First-principles data

At the r²SCAN level, the (110) surface plane of LaRh₂B₂C (I4/mmm) shows a surface formation energy of 1.65 J/m^2.
At the r2SCAN+rVV10 level, the (100) surface of HfZr (Pmma) shows a surface formation energy of 2.06 J/m^2.
According to r2SCAN+rVV10, the (100) surface plane of RhPdAs (Pnma) has a surface formation energy of 1.72 J/m^2.
At the GGA-PBE level, the (331) surface plane of ZrZn₂Al (Fm-3m) shows a surface formation energy of 0.63 J/m^2.
According to r2SCAN+rVV10, the (211) surface of Hf2RePd (Fm-3m) has a surface formation energy of 2.74 J/m^2.
At the r2SCAN+rVV10 level, the (331) surface plane of LaH₃ (Fm-3m) (remark: perhaps lowered by a distortion) shows a surface formation energy of 0.93 J/m^2.
According to r2SCAN+rVV10, the (001) surface plane of NaCa₄HO₄ (I4/m) has a surface formation energy of 0.83 J/m^2.
According to r²SCAN, the (10-10) surface plane of Ca₂IrBe (P-3m1) has a surface formation energy of 0.73 J/m^2.
According to r²SCAN, the (100) surface plane of La₂Ru₂Al (Immm) has a surface formation energy of 0.83 J/m^2.
According to r²SCAN, the (101) surface plane of beta-MoNi₄ (nonmagnetic calculation) has a surface formation energy of 2.97 J/m^2.
According to GGA-PBE, the (100) surface of BaPtCd (Pnma) has a surface formation energy of 0.58 J/m^2.
According to r2SCAN+rVV10, the (01-11) surface of CaAlSiH (P3m1) (remark: may be polar) has a surface formation energy of 1.27 J/m^2.
At the r2SCAN+rVV10 level, the (10-11) surface plane of AgTaO₃ (R-3c) shows a surface formation energy of 1.32 J/m^2.
According to r2SCAN+rVV10, the (01-12) surface plane of Li₃LaBi₂ (P-3m1) has a surface formation energy of 0.66 J/m^2.
At the r²SCAN level, the (0001) surface plane of RbAu₄Sn₅ (P-6m2) (terminated at a different atomic plane) shows a surface formation energy of 0.47 J/m^2.
At the GGA-PBE level, the (20-21) surface plane of LaRh₃B₂ (P6/mmm) shows a surface formation energy of 1.49 J/m^2.